First-principles data

NOF (P212121) by r²SCAN+rVV10 => shear modulus 7 GPa, Young's modulus 16 GPa